Calculated properties

LaY2 (C2/m, monoclinic); r²SCAN; electrons per atom (filled shells, La 5d) 2.5; band centre from the Fermi level (filled shells, La 5d) -1.01 eV; electrons per atom (filled shells, La 4f) 0.1; band centre from the Fermi level (filled shells, La 4f) -0.59 eV; electrons per atom (filled shells, Y 4d) 1.9; band centre from the Fermi level (filled shells, Y 4d) -0.89 eV
CuPt-ordered In2AsP (R3m, rhombohedral); r2SCAN+rVV10; electrons per atom (filled shells, In 5s) 1.0; band centre from the valence band top (filled shells, In 5s) -6.02 eV; electrons per atom (filled shells, In 5p) 1.7; electrons per atom (filled shells, As 4s) 1.5; band centre from the valence band top (filled shells, As 4s) -10.58 eV; electrons per atom (filled shells, As 4p) 3.8